DFT results

We ran MS0 on trigonal BaO6RhSb (P-31c, #163) and found that its net magnetic moment μ is 0.22 μB per atom. We ran hybrid DFT (HSE06) on rhombohedral sodium ruthenium bromide Na2RuBr6 (R-3, #148) and found that its net magnetic moment μ is 0.22 μB per atom. When rhombohedral barium cobalt nickel oxide BaCoNi3O8 (R-3m, #166) (fixed CaCoNi3O8 cell) is calculated with hybrid DFT (HSE06), the net magnetic moment μ is 0.08 μB per atom. When MnRh (Pm-3m) (spins parallel) is calculated with AM05, the net magnetic moment μ is 2.02 μB per atom. When orthorhombic cesium uranium zirconium telluride CsUZrTe5 (Pmma, #51) (+0.75% [001]/[010] shear strain) is calculated with TM (remark: doubtful), the net magnetic moment μ is 0.23 μB per atom. We ran WC on orthorhombic cobalt aluminum germanide Co4Al3Ge (Pmmm, #47) and found that its net magnetic moment μ is 0.17 μB per atom. When Hf3FeRh2 (P4/mmm) (+1.2% biaxial strain in the (001) plane) is calculated with MS-B86bl (remark: doubtful), the net magnetic moment μ is 0.15 μB per atom. When tetragonal intermetallic MnPt6In (P4/mmm, #123) (+5.4% [110]/[001] shear strain) is calculated with DFT (r2SCAN), the net magnetic moment μ is 0.56 μB per atom. When tetragonal barium calcium ruthenium selenide Ba2CaRuSe6 (I4/m, #87) ((001) biaxial strain, ε∥ = +2.4%, ε⊥ = 0) is calculated with DFT-PBEsol, the net magnetic moment μ is 0.10 μB per atom. When Fe5Si (P-3m1) (+1% biaxial strain in the (0001) plane) is calculated with DFT-PBEsol, the net magnetic moment μ is 1.59 μB per atom. When tetragonal iron silicide Fe8Si (I4/mmm, #139) (FM) is calculated with DFT-PBEsol, the net magnetic moment μ is 0.18 μB per atom. When Co2Pd3 (C2/m) is calculated with AM05, the net magnetic moment μ is 0.96 μB per atom. When Co3PtNi2 (P2/m) (+0.75% uniaxial strain along [010]) is calculated with DFT-PBEsol, the net magnetic moment μ is 1.14 μB per atom. We ran HSE06+D3 on OsHBr2Cl4 (C2/m) (-1% biaxial strain in the (100) plane) and found that its net magnetic moment μ is 0.38 μB per atom. We ran DFT (r2SCAN) on MnFe4Pt3 (Pm) (-2% biaxial strain in the (001) plane) and found that its net magnetic moment μ is 0.00 μB per atom. When Ba2UMnS6 (Fm-3m) (+0.5% uniaxial strain along [110]) is calculated with HISS, the net magnetic moment μ is 0.50 μB per atom.